With rev-vdW-DF2//r2SCAN+rVV10, we obtain for the reaction MoF6 → MoF5* + F* at a full inhibitor layer of (dimethylamino)trimethylsilane (bound by SiMe3(NMe2) + H* → SiC3H9* + C2H7N; 2.7 per nm²) on OH-terminated amorphous Al2O3 (7.2 OH nm⁻²) (1.11 nm² supercell) (remark: not checked against measurements; one patch of a glass that a learned potential made; the slab has a lower form) an ETS relative to the separated reactants of 2.11 eV, a surface reaction barrier starting from the adsorbed state of 2.46 eV, an ETS(inhibited) − ETS(uninhibited), each at its best site of 3.55 eV and a reaction energy to the adsorbed products, relative to the separated reactants of 0.22 eV. With optB88-vdW//rev-vdW-DF2, we obtain for CH3NC(CH3)NCH adsorbed on Al/Co-terminated CoAl(110) (remark: the same calculation in rev-vdW-DF2 missed its lab check) an E_f [CH4(g)/NH3(g)/H2(g) reference] of 3.41 eV. Calculations on an N atom (bonded to 3 Ru of the surface) of adsorbed atomic N on pristine Ru(0001) (at a coverage of 0.99/nm²) with r2SCAN ΔSCF on r2SCAN+rVV10 geometries yield a N 1s BE (vs. EF, one-point calibration to experiment) of 396.99 eV. Calculations on an extra Al atom in amorphous Zn2SiO4 (charge +1, mean over cells' lowest sites) with r²SCAN (remark: a learned potential made the glass; charge or spin leaves the guest in some cells) yield a Bader charge on the Al atom of 2.59 e and a net spin moment of 0 μ_B. With B3LYP-D4/C-PCM, we obtain for the fourth intermediate in the aqueous cleavage of the Si-N bond of Si(NH2)3-N(SiH3)2 (a cluster model of silicon nitride) by H2SO4 (3 further explicit waters, etchant at 1 mol/L, its parts already together, associative path; at this point: adduct) a Si–N(leaving group) distance of 1.807 Å. With HSE06 on r2SCAN+rVV10 geometries, we obtain for H⁺ attached to O at the 180° (010) DW in polar o-phase HfO2 (Pca2_1) (Pbca-like wall, tetragonal distortion reversed, polar layers in registry, charge state +1, defect at (0.25, 0.25, 0.25) in the nonpolar parent cell, 4-fold coordinated O site, one defect per 53 Å² of wall area) (remark: not checked against measurements; the proton changes its anion as the wall passes; a lower form on the path isn't counted; uncorrected for its images' field, which can attract the wall) a defect–domain-wall binding energy (positive = attractive) of 0.232 eV. Calculations on an O atom (bonded to 2 Ga and 2 Zn; 3.59 Å from the defect) at an O vacancy holding two H (charge +2; as one H on metal and a hydroxyl; the missing O was bonded to 2 Ga and 2 Zn; nearest metals Ga at 1.8 Å, Zn at 2.6 Å, Zn at 2.9 Å, Ga at 3.0 Å and Zn at 3.1 Å) in amorphous Ga-Zn-O with Ga:Zn = 1:1 with r²SCAN (remark: such values missed their lab check; a learned potential made the glass) yield a ¹⁷O quadrupole coupling C_Q (eQV_zz/h) of -3.17 MHz and an asymmetry parameter η of the electric field gradient tensor of 0.47. Calculations on CrB-type zirconium monosilicide with RPBE (remark: not checked against measurements) yield a G/A (ballistic) across (111) of 0.305 ×10¹⁵ S/m² and an average Sharvin conductance per unit area over all plane orientations of 0.315 ×10¹⁵ S/m². Calculations on the reaction pyrrole → NC4H4* + H* (by N-H scission) on amorphous HfO2 with 6.7 OH per nm² (1.19 nm² cell, gas at 10 Pa) with transition-state theory on optB88-vdW//r2SCAN+rVV10 (remark: r2SCAN+rVV10 missed its lab check on sticking probabilities; a higher saddle may lie on the way; an approximate top, which may be no true saddle; one patch of a glass that a learned potential made; the product can fall back, so it assumes a further step that takes 1 s; with estimated vibrations) yield a log10 of the site-normalized net reaction rate in s⁻¹ at 150 °C, with competing channels neglected of -5.4, a log10 of the site-normalized net reaction rate in s⁻¹ at 250 °C, with competing channels neglected of -6.8, a log10 of the site-normalized net reaction rate in s⁻¹ at 350 °C, with competing channels neglected of -7.8 and a log10 of the site-normalized net reaction rate in s⁻¹ at 450 °C, with competing channels neglected of -8.5. Calculations on the gas-phase dissociative ionization e⁻ + GeH2Br → GeH2⁺ (as loosely held pieces) + Br + 2 e⁻ with CCSD(T)//ωB97X-D3(BJ) (remark: not checked against measurements) yield a minimum energy thermochemically required for the reaction at 0 K of 11.27 eV. Calculations on the gas-phase dissociation SiH2I⁻ → SiHI⁻ + H with ωB97M-V//ωB97X-D3(BJ) (remark: not checked against measurements) yield an energy of dissociation at 0 K of 3.25 eV. Calculations on a substitutional C impurity complexed with a substitutional Pt impurity (CSi–PtSi) in silicon (charge -1, spin 1/2, about Cs symmetry, nucleus: Si with 4 Si at 2.35 to 2.37 Å, 3.8 Å from the atom with the most spin, mean of 2 alike) with DD-PBE0 on HSE06 geometries (remark: the isotropic part lacks core polarization) yield a ²⁹Si a_iso of -36.2 MHz and an axial spin-dipolar term b of the ²⁹Si A-tensor (A∥ = a_iso + 2b) of -3.40 MHz.